Experimentally, InBr (orthorhombic, Cmcm) has a density of 4.96 g/cm³. DFT (PBE) gives InBr [Pm-3m] a density of 5.063 g/cm3, a mean NN distance of 3.462 angstrom, a lattice constant a of 3.997 angstrom and a mean In-site bond distance (CN = 8) of 3.462 angstrom.

DFT (PBEsol) predicts that SnSi5 [Imm2, #44] has a density of 3.249 g/cm3, a mean NN distance of 2.384 angstrom, a lattice constant a of 3.961 angstrom, a b-axis length of 11.89 angstrom, a c-axis length of 5.626 angstrom and a mean Sn-site bond distance (CN = 4) of 2.570 angstrom.